First-principles data

Task: estimate the DFT (r2SCAN) result for Ag on Zn's site next to interstitial Li in wurtzite ZnO in P63mc (charge +1, Cs symmetry, local vibrational mode: the 3rd highest of 5, in a phonon gap).
Answer: fraction of the mode's kinetic energy localized on the defect's Li atom 0.45, proportion of the vibrational mode's kinetic energy carried by an O neighbour 1.84 Å away from the Li of the defect (greater share of 2 such neighbours) 0.12, mode kinetic energy fraction on O at 1.84 Å from the defect Li atom (lower value of 2 such neighbors) 0.11, mode kinetic energy fraction on O at 1.96 Å from the defect's Li 0.07, fraction of the mode's kinetic energy on a Zn atom 2.58 Å from the defect's Li atom 0.03 and fraction of the mode's kinetic energy on a Zn atom 2.46 Å from the defect's Li atom 0.02

Q: What does DFT (r2SCAN) give for a Σ9 (221)/[1-10] symmetric tilt grain boundary in face-centred cubic Cu (pulled perpendicular to the grain boundary at fixed cross-section and 0 K, 40-site bicrystal cell, 2.5 Å across at minimum, grains 12 Å thick, energy cutoff of 450 eV) (remark: not checked against measurements; a rearranged structure's, as it gave way in part first, so it may depend much on the loading steps; usually a few % past an instability)?
A: The ideal tensile strength (ITS, max. normal stress) is 13.9 GPa.

Q: What does hybrid DFT (HSE06) give for near-interface C_O plus H in an a-Al2O3/a-InGaZnO4 stack (in the amorphous InGaZnO4, 0.1 Å away from interface 2) (remark: one site in one model; one charge is only metastable; the defect moves or rebonds away from this site; an unsure charge correction; its depth differs with its charge; this method missed its lab check)?
A: The defect level (+3/+2) above EV of a-InGaZnO4 is 4.03 eV.

Task: estimate the PBEsol on HSE06 geometries result for Y on Hf's site next to interstitial H in monoclinic HfO2 in P21/c (charge +1, spin 1/2, about C1 symmetry, nucleus: O with 3 Hf at 2.06 to 2.16 Å, 2.64 Å from the atom with the most spin).
Answer: Fermi contact hyperfine coupling a_iso of ¹⁷O -9.13 MHz, anisotropic part b of the ¹⁷O hyperfine interaction (A∥ = a_iso + 2b) -17.2 MHz, nuclear quadrupole coupling constant of ¹⁷O -1.57 MHz and site spin magnetisation (Voronoi-cell integration) 0.111 electrons

Task: estimate the DFT (r2SCAN) result for the Mg_Al-N_O associate in sapphire (aluminum(III) oxide) (charge +1, C1 symmetry, atom: the defect's N, with 1 O, 2 Al and 1 Mg as neighbours).
Answer: single-atom spring constant k_max along the stiffest direction with all other atoms clamped 27.9 eV/Å², self-force constant along the middle principal axis with the rest of the lattice frozen 20.0 eV/Å² and on-site force constant along the softest direction (all other atoms fixed) 11.5 eV/Å²

Q: What does optB88-vdW//rev-vdW-DF2 give for SiH2CH3 adsorbed on the Cl-precovered (8.1 nm⁻²), Si-terminated (112) surface of tetragonal MoSi2 (supercell area of 1.24 nm²) (remark: the same calculation in rev-vdW-DF2 missed its lab check on clean surfaces; the surface itself rearranges; the layer rearranges into a higher form than its reference, and a lower one may exist; an adsorbed state may be short-lived; the layer has a lower arrangement that the search missed; may include a further rebuilding of the surface)?
A: The formation energy relative to CH4(g), SiH4(g) and H2(g) is 0.32 eV and the adsorption energy penalty vs. the clean surface (positive = weaker binding) is 0.98 eV.

Task: estimate the DFT (r2SCAN) result for Mg on Si's site next to P on Si's site in alpha-quartz SiO2 in P3221 (net spin 1 μB at charge 0 and 0 μB at charge -1) (remark: such values missed their lab check).
Answer: Franck–Condon energy EFC in final charge state 0, from the ground-state geometry of initial charge state -1 0.72 eV, Huang–Rhys factor S for relaxation in charge state 0 from the geometry of charge state -1 16, effective phonon energy at charge 0, 0/-1 configuration coordinate 30 meV, Franck–Condon energy EFC in final charge state -1, from the ground-state geometry of initial charge state 0 0.80 eV, Huang–Rhys factor S for relaxation in charge state -1 from the geometry of charge state 0 17 and effective phonon energy at charge -1, 0/-1 configuration coordinate 33 meV

Task: estimate the optB88-vdW//rev-vdW-DF2 result for an adsorbed nitrogen atom on a molybdenum (110) surface already bearing 2.3 acetylacetonate groups per square nanometer (1.75 nm² cell, acac: acetylacetonate) (remark: the same calculation in rev-vdW-DF2 missed its lab check on clean surfaces; the layer has a lower arrangement that the search missed).
Answer: formation energy referenced to gas-phase NH3 and H2 -0.92 eV

Task: estimate the ωB97M-V/SMD//B3LYP-D4 result for the second transition state in the aqueous cleavage of the Al-N bond of Al(NH2)2(NH3)-NHAl(NH2)2(NH3) (a cluster model of AlN) by H2O2 (keeping its O-O bond) (3 further explicit waters, etchant at 1 mol/L, a path on which the metal first binds the new group; at this point: Al-N breaks).
Answer: Al-N WBO (bond to leaving group) 0.11, intrinsic atomic orbital (IAO) charge on the Al center 1.39 e and partial charge on the leaving nitrogen from intrinsic atomic orbital analysis -1.05 e

Q: What does optB88-vdW//rev-vdW-DF2 give for HfCpCl3 adsorbed on Hf/N-terminated HfN(100) (remark: the same calculation in rev-vdW-DF2 missed its lab check on binding energies)?
A: The adsorption free energy in the harmonic approximation at 200 °C and 10 Pa is -2.15 eV, the adsorption free energy in the harmonic approximation at 300 °C and 10 Pa is -1.84 eV and the adsorption free energy in the harmonic approximation at 400 °C and 10 Pa is -1.54 eV.

Q: What does RPBE//r2SCAN+rVV10 give for the reaction HBr(g) → Br(surface) + 1/2 H2(g) on Br-adsorbed Rh(100) (θ = 13.9 Br/nm², initially adsorbate-free surface) (1.15 nm² supercell) (remark: r2SCAN+rVV10 missed its lab check; a rebuilt layer, which a real surface needn't reach; its electronic state is in doubt)?
A: The mean ΔE_rxn from zero up to this coverage is -0.35 eV.

Q: What does PBEsol ΔSCF on r2SCAN geometries give for the La_Zr-N_O associate in HfZrO4 (hafnium zirconate) in Pc (polar orthorhombic phase, Hf and Zr in alternate (001) planes, charge 0, on the O site with 2 Zr at 2.04 to 2.16 Å and 1 Hf at 2.13 Å, atom: Hf with 6 O at 2.00 to 2.25 Å and 1 N at 2.14 Å, 2.1 Å from the defect) (remark: such values missed their lab check, which had only other elements; the frozen core may make Hf's shifts 10 to 20% too large)?
A: The Hf 4f BE shift vs. pristine crystal is -0.23 eV.